DFT results

r²SCAN gives the (10-10) Ce₃AlTiS₇ surface (P6₃) (S termination above S and Ce) a surface relaxation Δz of the outer S atoms (relative to the slab center, outward positive) of -0.30 Å. r2SCAN+U gives the (010) Ni₂V₂O₇ surface (C2/m) (Ni termination above 2 O) a surface relaxation Δz of the outer Ni atoms (relative to the slab center, outward positive) of -0.26 Å. r²SCAN gives the (001) LuWO₄Cl surface (P-1) (O termination above W) a surface relaxation Δz of the outer O atoms (relative to the slab center, outward positive) of -0.09 Å. r2SCAN+rVV10 gives the (010) Rb₂S₅ surface (P2₁2₁2₁) (half a layer of Rb₂S₂ termination above S, S, S, RbS, RbS, S, S, S and Rb₂S₂) a surface relaxation Δz of the outer S atoms (relative to the slab center, outward positive) of -0.12 Å and a surface relaxation Δz of the outer Rb atoms (relative to the slab center, outward positive) of -0.13 Å. r2SCAN+rVV10 predicts that the (100) RbBaTaS₄ surface (Pnma) (Rb termination above 2 S, S, Ta and BaS) has a surface relaxation Δz of the outer Rb atoms (relative to the slab center, outward positive) of 0.07 Å. r²SCAN predicts that the (01-12) rhombohedral HoOF surface (OF termination above Ho) has a surface relaxation Δz of the outer F atoms (relative to the slab center, outward positive) of 0.12 Å and a surface relaxation Δz of the outer O atoms (relative to the slab center, outward positive) of -0.08 Å. r²SCAN gives the (110) Ti₂NiIr surface (Fm-3m) (Ti₂NiIr termination above Ti₂NiIr) a surface relaxation Δz of the outer Ti atoms (relative to the slab center, outward positive) of 0.09 Å, a surface relaxation Δz of the outer Ni atoms (relative to the slab center, outward positive) of -0.26 Å and a surface relaxation Δz of the outer Ir atoms (relative to the slab center, outward positive) of -0.18 Å. r²SCAN predicts that the (012) surface of SrGeO3 (P21/c) (ending in O over 3 O) has a surface relaxation Δz of the outer O atoms (relative to the slab center, outward positive) of 0.06 Å. r²SCAN predicts that the (10-1) ZrNbCo₂ surface (P2₁/m) (Co termination above Zr) has a surface relaxation Δz of the outer Co atoms (relative to the slab center, outward positive) of -0.16 Å. r²SCAN gives the (100) orthorhombic perovskite LaScO₃ surface (2 O termination above LaO) a surface relaxation Δz of the outer O atoms (relative to the slab center, outward positive) of -0.31 Å. r²SCAN gives the (11-1) Ca₄RhAg surface (C2/c) (Ca termination above Ca) a surface relaxation Δz of the outer Ca atoms (relative to the slab center, outward positive) of -0.12 Å. r²SCAN predicts that the (110) AgGaCr₄S₈ surface (F-43m) (S (out of CrS) termination above Cr (out of CrS), S, AgGaCr₂S₄, S and CrS) has a surface relaxation Δz of the outer S atoms (relative to the slab center, outward positive) of -0.14 Å. r²SCAN predicts that the (010) surface of wolframite-type MgMoO4 (P2/c) (ending in 2 O over Mg) has a surface relaxation Δz of the outer O atoms (relative to the slab center, outward positive) of 0.03 Å. r²SCAN predicts that the (100) Tm₄Ni₂InGe₄ surface (C2/m) (half a layer of In termination above Ge) has a surface relaxation Δz of the outer In atoms (relative to the slab center, outward positive) of -0.14 Å. r²SCAN gives the (100) Zr₂Ga surface (I4/mcm) (Zr termination above Ga) a surface relaxation Δz of the outer Zr atoms (relative to the slab center, outward positive) of -0.27 Å. r²SCAN gives the (10-11) LaAlSi₂ surface (P-3m1) (Si termination above Al) a surface relaxation Δz of the outer Si atoms (relative to the slab center, outward positive) of -0.21 Å. r2SCAN+rVV10 predicts that the (101) GeF₂ surface (P2₁2₁2₁) (Ge termination above F) has a surface relaxation Δz of the outer Ge atoms (relative to the slab center, outward positive) of -0.05 Å. r²SCAN gives the (10-17) surface of Sc4SeS2 (R-3m) (ending in Sc over S) a surface relaxation Δz of the outer Sc atoms (relative to the slab center, outward positive) of -0.35 Å. r²SCAN gives the (100) SrPtAl₂ surface (Cmcm) (SrPtAl₂ termination above SrPtAl₂) a surface relaxation Δz of the outer Sr atoms (relative to the slab center, outward positive) of -0.03 Å, a surface relaxation Δz of the outer Al atoms (relative to the slab center, outward positive) of 0.03 Å and a surface relaxation Δz of the outer Pt atoms (relative to the slab center, outward positive) of -0.15 Å. r²SCAN gives the (100) B27 TiSi surface (Ti termination above Si) a surface relaxation Δz of the outer Ti atoms (relative to the slab center, outward positive) of -0.34 Å. r2SCAN+rVV10 predicts that the (0001) surface of TlBi2 (P6/mmm) (ending in half a plane of Tl over 2 Bi) has a surface relaxation Δz of the outer Tl atoms (relative to the slab center, outward positive) of -0.28 Å. r2SCAN+rVV10 gives the (11-1) surface of C6H8Ag2N4O6S (P-1) (ending in H (out of HO2) over CNO, 2 H, 2 O (out of HO2) and AgH) a surface relaxation Δz of the outer H atoms (relative to the slab center, outward positive) of 0.07 Å. r²SCAN predicts that the (101) ErAuAl surface (Pnma) (ErAu termination above Er) has a surface relaxation Δz of the outer Au atoms (relative to the slab center, outward positive) of -0.32 Å and a surface relaxation Δz of the outer Er atoms (relative to the slab center, outward positive) of -0.14 Å. r²SCAN predicts that the (011) Sr₈Cu₃In₄N₅ surface (Immm) (Sr termination above In) has a surface relaxation Δz of the outer Sr atoms (relative to the slab center, outward positive) of 0.04 Å. r²SCAN gives the (100) YSnF₇ surface (P2₁) (F termination above F and F) a surface relaxation Δz of the outer F atoms (relative to the slab center, outward positive) of 0.06 Å. r²SCAN predicts that the (201) Ti₂Ta₂C₃ surface (C2/m) (Ti termination above C) has a surface relaxation Δz of the outer Ti atoms (relative to the slab center, outward positive) of -0.11 Å. r²SCAN predicts that the (111) Na₃In(PO₄)₂ surface (C2/m) (half a layer of Na termination above O) has a surface relaxation Δz of the outer Na atoms (relative to the slab center, outward positive) of -0.56 Å. r²SCAN gives the (001) surface of PbZrF6 (Cmme) (ending in Pb over 4 F) a surface relaxation Δz of the outer Pb atoms (relative to the slab center, outward positive) of -0.30 Å. r²SCAN predicts that the (103) surface of SrRh2As2 (I4/mmm) (ending in Rh over As) has a surface relaxation Δz of the outer Rh atoms (relative to the slab center, outward positive) of -0.56 Å. r²SCAN gives the (100) surface of Tm6Ni2Ga (Immm) (ending in Tm over Tm and Tm2Ni2Ga) a surface relaxation Δz of the outer Tm atoms (relative to the slab center, outward positive) of -0.42 Å. r²SCAN gives the (112) Sr₂Pt₃ZnGe₄ surface (P-4m2) (PtGe termination above Sr₂PtZnGe₂) a surface relaxation Δz of the outer Ge atoms (relative to the slab center, outward positive) of -0.22 Å and a surface relaxation Δz of the outer Pt atoms (relative to the slab center, outward positive) of -0.30 Å. r²SCAN gives the (001) Zr₂N surface (P4₂/mnm) (Zr₂N termination above Zr₂N) a surface relaxation Δz of the outer Zr atoms (relative to the slab center, outward positive) of -0.11 Å and a surface relaxation Δz of the outer N atoms (relative to the slab center, outward positive) of -0.14 Å.